Computed values

TaRu2 (Pnma, no. 62), (013) slab / r²SCAN / work function 4.68 eV
Co2Ga2Ge (P-3m1, no. 164), (01-11) slab, no spin / r²SCAN / work function 4.62 eV
CaPt4Ga2 (P42/mnm), (211) surface / r²SCAN / work function 4.41 eV
alpha-pentatantalum trisilicide, (411) slab / r²SCAN / work function 4.13 eV
CaPtGa4 (Cmcm), (100) surface / r²SCAN+rVV10 / work function 4.18 eV
Pt5Ge (C2/m, no. 12), (110) slab / r²SCAN / work function 5.41 eV
Ho5Tl4 (P63/mcm, no. 193), (21-32) slab / PBEsol / work function 3.58 eV
YHf3N4 (P63/mmc, no. 194), (10-12) slab / r²SCAN / work function 2.73 eV
BaAu (Pnma, no. 62), (102) slab / r²SCAN / work function 2.41 eV
Y2Hf2N3 (C2/m, no. 12), (201) slab / r²SCAN / work function 3.24 eV
MoRu3P2 (Pmc21, no. 26), (120) slab / r²SCAN / work function 4.44 eV
BaPtIn2 (Cmcm), (010) surface / r²SCAN / work function 2.23 eV
NaCl-type dysprosium phosphide, (100) slab / r²SCAN / work function 4.11 eV
Ag5Ga (C2/m, no. 12), (100) slab / r²SCAN+rVV10 / work function 4.67 eV
CaPb (P4/mmm, no. 123), (110) slab / r²SCAN+rVV10 / work function 3.05 eV
V5Si4 (Pnma, no. 62), (110) slab / r²SCAN / work function 4.41 eV